Calculated properties

PBEsol ΔSCF on r2SCAN+rVV10 geometries predicts that an O atom (in C6H15O3Si; bonded to C and Si; one of 2 alike) of reacted Si(OEt)4 (split into C6H15O3Si (on O and Zn) and C2H5O (on Zn)) on bare a-InGaZnO4 (coverage 0.86 per nm²) (remark: not checked against measurements; one small patch, and a learned potential made the glass; other products may be lower) has a core-level O 1s binding-energy shift (relative to O bonded to C and Si in gaseous Si(OEt)4) of 0.66 eV.